Calculations on Ba$_2$Zr$_2$N$_5$ (P4/mmm, No. 123) with DFT-LDA yield a formation energy per atom of -1.05 eV per atom.